formula; space group; case; functional; calculated electronic band gap [eV]
Cs2 S3 Si1; C2/m, #12; -; AM05; 2.91
Lu1 O6 Sr2 W1; C2/m, #12; applied [100]–[010] shear of +6.75%; HSE12; 0.00